Q: What does r²SCAN give for monoclinic BiSb3Te6 in #12 (C2/m chemical order, 47% hetero-pairs)?
A: The DOS near EF (about ±0.4 eV) is 0.563 states/eV per atom.